Task: estimate the r2SCAN+rVV10 result for a full inhibitor layer of 1,3-dimethylimidazol-2-ylidene (bound by IMe → C5H7N2* + ½ H2) on clean Mo(110) surface (1.54 nm² cell, 2.6 molecules per nm²).
Answer: work function (WF) 2.35 eV

Q: What does r2SCAN + SOC give for michenerite (BiPdTe) (r2SCAN structure) (remark: without dispersion, so weakly bound layers or chains may lie too far apart)?
A: The ρ₀λ product (constant mean free path approximation) is 22.6 ×10⁻¹⁶ Ω m².

Task: estimate the optB88-vdW//r2SCAN+rVV10 result for the reaction Ru(chd)(CO)3 → Ru(chd)(CO)2* + CO* (Ru(chd)(CO)3 = tricarbonyl(1,3-cyclohexadiene)ruthenium) at a full inhibitor layer of butanal (bound by butanal → C4H7O* + ½ H2; 5.6 per nm²) on bare TiN(100) surface (1.78 nm² cell) (remark: not checked against measurements; a structure isn't fully relaxed; from a constrained structure, not a true saddle; its electronic state is in doubt).
Answer: activation barrier from the adsorbed state 5.41 eV

Task: estimate the r2SCAN-D4//ωB97X-D3(BJ) result for the gas-phase electron–TaO(OH) collision process yielding the Ta(OH)⁺ fragment ion, a neutral O atom and 2 free electrons (remark: not checked against measurements; a ground state's spin is unsure).
Answer: thermodynamic energy threshold E$_{thr}$ at 0 K 15.08 eV

Q: What does r²SCAN give for a freestanding NW (wire axis ∥ [100], D = 0.47 nm) of Au (gold) [No. 225] (4 atoms per repeat)?
A: The average relaxation-induced bond strain with respect to the ideal as-cut geometry is -4.2 % and the max. NW cross-sectional width (nucleus to nucleus) is 2.7 angstrom.

Q: What does transition-state theory on HSE06-D3(BJ)//r2SCAN+rVV10 give for the reaction Mo(CO)6 → MoC6O6(NH2)* (in which the surface's Si-N bond parts, with what it took from the surface in brackets) at a full inhibitor layer of 1,2,4-triazole (bound by triazole + NH2* → C2H2N3* + NH3; 3.4 per nm²) on a-Si$_3$N$_4$ slab terminated by NH$_2$ (4.3 nm⁻²) and NH (4.3 nm⁻²) (1.16 nm² cell, gas at 10 Pa) (remark: not checked against measurements; its edge-sharing tetrahedra may be unusually reactive; one patch of a glass that a learned potential made; the slab has a lower form; with estimated vibrations)?
A: The log10(k/s⁻¹) from the adsorbed state at 250 °C is -6.8.

Task: estimate the rev-vdW-DF2 result for InI$_3$ on clean Cu(111) (coverage 1.14 per nm², intact) (remark: partly dissociated, with a bond stretched by over 18%; at best metastable, as a reacted form is lower in r2SCAN+rVV10).
Answer: minimum I-Cu distance between adsorbate I and surface Cu 2.75 angstrom

Q: What does PBE0-D3(BJ)/SMD//B3LYP-D4 give for the wet chemical oxidation of the Si-Si bond of Si(SiH$_3$)F$_2$-SiH$_3$ (Si cluster model) with aqueous H$_2$O$_2$ (3 further explicit waters, etchant at 1 mol/L, multistep oxidation) (remark: this method missed its lab check; the change with temperature is unreliable)?
A: The log10(k$_{Eyring}$/s⁻¹) per bond at 80 °C with 1 mol/L etchant is 3.4.

Q: What does B2GP-PLYP-D3(BJ)//ωB97X-D3(BJ) give for the gas-phase dissociative ionization e⁻ + RhMeF → RhMe + F⁺ + 2 e⁻ (remark: not checked against measurements; a ground state's spin is unsure)?
A: The thermodynamic energy threshold E$_{thr}$ at 0 K is 21.15 eV.

Q: What does r2SCAN+rVV10 give for a neutral In atom on Ga's site in clean (10$\bar{1}$0) surface of GaN (1.32 nm² cell) (remark: this method missed its lab check)?
A: The E$_{seg}$ (layer 6 → top layer), negative if favorable is -0.28 eV, the segregation energy, 6th atomic layer → 2nd atomic layer (negative = favourable) is 0.03 eV, the subsurface segregation energy from layer 6 to layer 3, negative if favored is -0.13 eV and the segregation energy from the sixth to the fourth atomic layer, negative if favourable is -0.01 eV.

Task: estimate the r2SCAN+rVV10//rev-vdW-DF2 result for the loss of one H atom from adsorbed CH$_3$N(CH)CHCN(CH$_3$)CH$_3$ to the Co(0001) surface, leaving CH$_3$N(CH)CHCN(CH$_2$)CH$_3$* and H* (remark: not checked against measurements; its magnetic state may differ from rev-vdW-DF2's).
Answer: ΔE of reaction with adsorbates at infinite separation -0.10 eV

Task: estimate the CCSD(T)//ωB97X-D3(BJ) result for the gas-phase dissociative electron attachment e⁻ + CHFCl → CHCl + F⁻ (remark: not checked against measurements; a ground state's spin is unsure; spin-contaminated).
Answer: thermodynamic energy threshold E$_{thr}$ at 0 K 1.44 eV